{"compound": "α-Al2O3", "space_group": "R-3c", "system": "Cl on O's site next to Mg on Al's site, charge +1, spin 1/2, about C1 symmetry, nucleus: Al with 5 O at 1.77 to 2.02 Å and 1 Cl at 2.26 Å, 2.02 Å from the atom with the most spin", "method": "r2SCAN on HSE06 geometries", "remark": "this charge is never the stable one; the isotropic part lacks core polarization", "isotropic hyperfine parameter a for ²⁷Al [MHz]": -9.39, "b(²⁷Al) = (A∥ − A_iso)/2 [MHz]": 0.62}
{"compound": "wurtzite AlN", "system": "Mg incorporated on the Al sublattice paired with a N vacancy, charge -1, spin 1/2, about Cs symmetry, nucleus: Al with 3 N at 1.90 to 1.94 Å, 3.12 Å from the atom with the most spin, mean of 2 alike", "method": "PBEsol on HSE06 geometries", "remark": "the isotropic part lacks core polarization", "isotropic hyperfine parameter a for ²⁷Al [MHz]": 91.0, "b(²⁷Al) = (A∥ − A_iso)/2 [MHz]": 10.3}